| Formula | Space group | System | Theory | Result |
|---|---|---|---|---|
| K6SbBi | P-6m2 | - | PET-MAD-S 1.6 (machine-learned potential) | volume 44.2 Å3/atom |
| tetragonal PbTiO3 | P4mm | +1.2% biaxial strain in the (100) plane | GGA-PBE | theoretical band gap 1.95 eV |